hexagonal RhB, neutral vacancy on the rhodium sublattice, 32-atom supercell by GGA-PBEsol => density of states within about 0.4 eV of the Fermi level 0.189 states/eV per atom
NbW6Mo (space group P4/mmm), tantalum on the niobium site, substitution level 1/4 by r2SCAN+SOC => density of states within about 0.4 eV of the Fermi level 0.377 states/eV per atom
Y3Zr2N4 (space group P-3m1), neutral vacancy on the nitrogen sublattice (site 2 of 2), 36-atom supercell by r2SCAN-L => density of states within about 0.4 eV of the Fermi level 0.420 states/eV per atom
NbWRuCo5 (space group Pmm2) by TM => density of states within about 0.4 eV of the Fermi level 0.861 states/eV per atom
PtZnAg7 (space group Imm2) by HISS => density of states within about 0.4 eV of the Fermi level 0.207 states/eV per atom, energy of mixing from PtZn8 and PtAg8 in the I4/mmm structure -12.21 meV/atom
La6RuIr2Rh (space group R3), neutral Ir vacancy (next to 6 La and 1 Rh), 30-atom cell by r²SCAN => density of states within about 0.4 eV of the Fermi level 0.598 states/eV per atom
AgSb3 (space group R-3m), neutral N interstitial, 52-atom cell by MGGAC => density of states within about 0.4 eV of the Fermi level 0.450 states/eV per atom
La2Pd4GaAl3 (space group C222) by r2SCAN+SOC => density of states within about 0.4 eV of the Fermi level 0.612 states/eV per atom
La3HfBi5 (space group P63/mcm) by HISS => density of states within about 0.4 eV of the Fermi level 0.265 states/eV per atom
Hf5MoSi4 (space group P4/m) by r²SCAN => density of states within about 0.4 eV of the Fermi level 0.425 states/eV per atom
SrPdGe3 (space group Fmm2) by MS-PBEl => density of states within about 0.4 eV of the Fermi level 0.334 states/eV per atom
CsCl-type CoAl, lead on the cobalt site, substitution level 1/16 by TM (remark: doubtful) => density of states within about 0.4 eV of the Fermi level 0.469 states/eV per atom, spin polarisation near the Fermi level 12.38 %, net spin moment of the cell 3.006 μB, largest spin moment on one atom 0.619 μB
CuSbF6 (space group P-31c), silver on the copper site, substitution level 1/6 by r²SCAN => density of states within about 0.4 eV of the Fermi level 0.477 states/eV per atom
CuZnAs (space group F-43m) by r2SCAN+SOC => density of states within about 0.4 eV of the Fermi level 0.216 states/eV per atom
NiAl5 (space group I4/mcm), Sn substituting for Al (10-fold site), 1 in 40 by HSE => density of states within about 0.4 eV of the Fermi level 0.230 states/eV per atom
α-FeMoO4 (space group C2/m) by LDA => density of states within about 0.4 eV of the Fermi level 0.402 states/eV per atom, spin polarisation near the Fermi level -99.47 %, largest spin moment on one atom 3.527 μB